* Hf2TaIr (space group P4/mmm), neutral Ta-on-Ir antisite, 32-atom cell: r²SCAN+SOC mean density of states in a window of roughly ±0.4 eV centred on E_F 0.878 states/eV per atom
* TaFeAs (space group #62), scandium at the tantalum position, 1 in 8: PBEsol+DMFT highest long-lived on-site d-electron moment in the paramagnetic (PM) phase 0.229 μ_B, highest instantaneous on-site magnetic moment of the d electrons 1.725 μ_B